optPBE-vdW predicts that Ta2HfSi2C5 in R3m has a volume of 13.3 Å³ per atom.
r²SCAN predicts that Ni3IrZr2Si4 in P-4m2 (+0.5% equibiaxial strain in (001)) has a volume of 14.0 Å³ per atom.